DFT results

r²SCAN+rVV10 predicts that NbCl5 adsorbed on amorphous HfO2 with 6.7 OH per nm² (coverage 0.84 per nm², intact) (remark: one small patch, and a learned potential made the glass; a bond of the surface opens) has a min. d(Cl–Hf), adsorbate Cl to surface Hf of 2.63 angstrom, a min. d(Nb–O), adsorbate Nb to surface O of 1.87 angstrom, a shortest H-bond distance r(H···Cl), surface O-H donor of 2.17 angstrom and a largest Nb-Cl bond length change upon adsorption of 0.373 angstrom.